According to vdW-DF3-opt2, Bi2ScGaO6 (space group R3) has a net spin moment of 0.00 μB/atom. According to r²SCAN+U, Sr3MnTc2O8 (space group Pmc21) has a net spin moment of 0.00 μB/atom. At the DFT-r2SCAN level, Ba3Sr4O7 (space group Immm) shows a net spin moment of 0.00 μB/atom. At the DFT-r2SCAN level, LaAgOSe (space group Cmme) shows a net spin moment of 0.00 μB/atom. At the r²SCAN+rVV10 level, Rb2CdAu4Te4 (space group C222) shows a net spin moment of 0.00 μB/atom. At the DFT-r2SCAN level, NaAlSn2S6 (space group I-42d) shows a net spin moment of 0.00 μB/atom. At the DFT-PBE level, ScFe6Sn6 (space group P6/mmm) shows a net spin moment of 0.00 μB/atom. At the DFT-HSE06 level, normal spinel magnesium orthotitanate shows a net spin moment of 0.00 μB/atom. According to DFT-PBE, HfTi2Ni9 (space group R-3m) has a net spin moment of 0.00 μB/atom. According to r²SCAN+rVV10, RbPd3S2 (space group C2/m) has a net spin moment of 0.00 μB/atom. At the DFT-PBE level, Mg5Ni3Sb (space group C222) shows a net spin moment of 0.00 μB/atom. At the DFT-HSE06 level, barium sulfate (space group P21/c) shows a net spin moment of 0.00 μB/atom. At the DFT-r2SCAN level, Ra2BaMoO6 (space group C2/m) shows a net spin moment of 0.00 μB/atom. According to DFT-PBE, zirconium titanate (space group I41/amd) has a net spin moment of 0.00 μB/atom. According to HSEsol, Li4BaCaTe4 (space group P2/m) has a net spin moment of 0.00 μB/atom. According to DFT-PBE, cesium tetrachloromanganate(II) (space group I4/mmm) has a net spin moment of 0.00 μB/atom. At the DFT-r2SCAN level, K2OsAs2 (space group Ibam) shows a net spin moment of 0.00 μB/atom. According to r²SCAN+rVV10, GdSeI (space group Pmmn) has a net spin moment of 0.00 μB/atom. According to r²SCAN+rVV10, Cs4Au2(CN)Cl (space group R3m) has a net spin moment of 0.00 μB/atom. According to r²SCAN+U, Rb2MnBr4 (space group I4/mmm) has a net spin moment of 0.00 μB/atom. According to DFT-r2SCAN, CuFeS2 (space group P-1) has a net spin moment of 0.00 μB/atom. At the DFT-r2SCAN level, europium(II) carbonate (space group Pmmn) shows a net spin moment of 1.40 μB/atom. At the r²SCAN+rVV10 level, CsAu3P2H2 (space group P-3m1) shows a net spin moment of 0.00 μB/atom. At the r²SCAN+rVV10 level, La2GeTe (space group R-3m) shows a net spin moment of 0.00 μB/atom. At the DFT-r2SCAN level, NaCdP (space group Pnma) shows a net spin moment of 0.00 μB/atom. According to DFT-r2SCAN, Fe2HfN3 (space group P-3m1) has a net spin moment of 0.00 μB/atom. According to r²SCAN+U, Ni2MnTeO6 (space group R3) has a net spin moment of 0.10 μB/atom. According to r²SCAN+U, KFe3O6·2H2O (space group P1) (remark: the magnetic order is undecided) has a net spin moment of 0.44 μB/atom. According to r²SCAN+rVV10, RbRhSn3 (space group P63/mmc) has a net spin moment of 0.00 μB/atom. According to DFT-r2SCAN, lithium tetrafluoroaluminate (space group I-4m2) has a net spin moment of 0.00 μB/atom. According to DFT-PBE, MgFe2SiO6 (space group P-1) has a net spin moment of 0.00 μB/atom. According to DFT-r2SCAN, MgZnSi2P4 (space group Pc) has a net spin moment of 0.00 μB/atom.